Computed values

Ti<sub>3</sub>Ir<sub>2</sub>Ga<sub>3</sub> [P-62m, #189] | r2SCAN (remark: doubtful) | intrinsic resistivity at 300 K: 88.5 μΩ-cm